| crystal | symmetry | method | B0 [GPa] |
|---|---|---|---|
| Ta₂V₃W | R3̄m | HSE06 | 243 |
| Ti₂In₃ | Fdd2 | PET-OMat-S (machine-learned potential) | 78 |